compound; system; theory; remark; result
polar orthorhombic ZrO2 with both Ge substitution (6.25% of cation sites) and uncompensated O-site vacancies (3.12% of O sites); stress-free, one quasi-random Zr30Ge2O62 cell, uniform polarization reversal with the polar and spacer layers swapping roles; LDA; not checked against measurements; "ferroelectric switching barrier 40.7 meV per formula unit; E_reversed − E_initial (dopants fixed in place) 36.6 meV per formula unit; switched charge density along c divided by two (Ps) 43.8 μC/cm2"
wurtzite AlN alloyed with Be and Zr at 8.33% and 8.33% of the cation sites, respectively; stress-free, one quasi-random Al40Be4Zr4N48 cell; LDA; -; longitudinal acoustic velocity along c (open circuit) 9.67 km/s
oxygen vacancy (V_O) in amorphous gallium zinc oxide with Ga:Zn = 5:1; 174-atom sample no. 6, Fermi level at the conduction band minimum, against ½O2; HSE06; "a learned potential made the glass; not checked against measurements"; "formation energy of the most favorable site in the +2 charge state 3.51 eV; formation energy of the most favorable site in the 0 charge state 2.76 eV"
the reaction CH3C(CH)NCH* → CH2C(CH)NCH* + H* on Si-terminated CoSi2(111); -; RPBE//rev-vdW-DF2; not checked against measurements; reaction energy at infinite separation of the adsorbed species 0.47 eV
gaseous CH3CF2CH3; name: 2,2-difluoropropane; ωB97M-V//ωB97X-D3(BJ); -; "C 2p AO contribution to the ionized MO (vertical ionization) 50 %; F 2p AO contribution to the ionized MO (vertical ionization) 39 %; H 1s AO contribution to the ionized MO (vertical ionization) 6 %; rms radius of the hole orbital for vertical ionization 1.6 angstrom"
wurtzite AlN; C incorporated on the N sublattice, charge +1, spin 1, about C1 symmetry, nucleus: Al with 3 N at 1.85 Å and 1 C at 2.15 Å, 2.15 Å from the atom with the most spin; HSE06; -; "aluminum-27 nuclear quadrupole coupling eQV_zz/h 18.4 MHz; ηQ 0.02; Voronoi atomic spin population ρ 0.073 electrons; local s-channel spin population (PAW-sphere projection) -0.002 electrons; p-projected spin magnetization within the atom's PAW sphere 0.027 electrons; d contribution to the site's PAW-sphere spin magnetisation 0.018 electrons"
the gas-phase reaction BCl2(OtBu) → BCl2 + OtBu; -; r2SCAN-D4//PBE0-D3(BJ); not checked against measurements; DH_298 (bond dissociation enthalpy) 528.8 kJ/mol
Mo(110) slab, initially bare, with S surface coverage of 14.3 atoms per square nanometre; 0.84 nm² cell; RPBE//r2SCAN+rVV10; "a rebuilt layer, which a real surface needn't reach; r2SCAN+rVV10 missed its lab check on level shifts"; "WF 5.25 eV; Φ(modified) − Φ(unmodified) 0.87 eV"